crystal; symmetry; functional; remark; heat of formation [eV per atom]; lab value
Y3Cu4Zn2; C2/m; HSE06; doubtful: it includes the strain energy of another functional's geometry; -0.3; -
Mo5B2P; I4/mcm; WC; doubtful: it includes the strain energy of another functional's geometry; -0.5; -
Ge2SbS3; P2_1/m; HSE06; doubtful: it includes the strain energy of another functional's geometry; -0.1; -
SrCaNi3; P3m1; LDA; doubtful: it includes the strain energy of another functional's geometry; -0.1; -
Hf8Al; I4/mmm; MS-PBEl; doubtful: it includes the strain energy of another functional's geometry; -0.1; -
Nb2O5; C2/m; PBEsol; -; -2.7; Nb2O5 (phase not stated): formation enthalpy = -463.2 kcal/mol, or -2.869 eV/atom (298 K)
La2PtAl; R3m; LDA; doubtful: it includes the strain energy of another functional's geometry; -0.7; -
HfZrFe2Cu; Cc; r2SCAN; -; 0.1; -